First-principles data

Q: What does vdW-DF3-opt2 give for Nb substituting for Ta (3-fold site) in hexagonal InTa3B2 (space group P6_3/mmc) (1 in 18)?
A: The density of states within about 0.4 eV of the Fermi level is 0.299 states/eV per atom.